DFT results

In<sub>Cd</sub> (site 5 of 5) in Zn<sub>5</sub>Cd<sub>5</sub>S<sub>8</sub>Te<sub>2</sub> (P1) (sublattice concentration 1/10) was studied in r2SCAN, where its substitution energy equals 1.16 eV.

Within PET-OMat-S+D3(BJ) (machine-learned potential), S<sub>Se</sub> (next to 3 Ba, 2 Ca and 1 Sr) in CaSrBa<sub>2</sub>Se<sub>4</sub> (P2/m) (sublattice concentration 1/24) is found to have a substitution energy of -0.28 eV.

Within PET-MAD-S 1.6 (machine-learned potential), Nb<sub>Zr</sub> in Ta<sub>2</sub>TiZrN<sub>4</sub> (Pmm2) (1 in every 4, with -1% equibiaxial strain parallel to (001) in the ordered crystal's frame) is found to have a substitution energy of 1.06 eV.

Ir substituting for Ge in Ti4Co7Ge6 (Im-3m) (1 in 12) was studied in r2SCAN, where its substitution energy equals 0.79 eV.

Se<sub>Br</sub> (site 4 of 5) in NiY<sub>6</sub>Br<sub>10</sub> (P-1) (sublattice concentration 1/20) was studied in r2SCAN, where its substitution energy equals 0.89 eV.

Within r2SCAN+rVV10, K<sub>Sr</sub> in Sr<sub>2</sub>BaO (Fd-3m) (sublattice concentration 1/16) (remark: doubtful: the cells may be in different spin or electronic states, so their differences needn't come from the stated change) is found to have a substitution energy of 0.42 eV.

P<sub>Se</sub> in a sheet of Sn<sub>2</sub>ZrSe<sub>6</sub> (sublattice concentration 1/24) was studied in MS1 (remark: doubtful: it includes the strain energy of another functional's geometry), where its substitution energy equals 2.01 eV.

Sb substituting for Al in AlN (F-43m) (1 in 27) was studied in HSE06 (remark: doubtful: it includes the strain energy of another functional's geometry), where its substitution energy equals 8.10 eV.

Within N12, Cu<sub>Cr</sub> in CrHf<sub>2</sub>Si<sub>2</sub> (P4/mbm) (sublattice concentration 1/6) is found to have a substitution energy of 0.16 eV.

Within WC, Te<sub>B</sub> (site 1 of 2) in AlGa<sub>2</sub>B<sub>2</sub>As<sub>5</sub> (Cm) (sublattice concentration 1/12) (remark: doubtful: it includes the strain energy of another functional's geometry) is found to have a substitution energy of 1.79 eV.

Mg<sub>Zn</sub> in ZnNiIrBa (R3m) (sublattice concentration 1/8) was studied in LDA (remark: doubtful: it includes the strain energy of another functional's geometry), where its substitution energy equals 0.45 eV.

P<sub>Te</sub> in Sb<sub>3</sub>Te<sub>2</sub> (R-3m) (sublattice concentration 1/26) was studied in PET-OMAD-S (machine-learned potential) (remark: doubtful: it relaxed to a cell whose proportions differ from the given one's by over 8%), where its substitution energy equals 0.88 eV.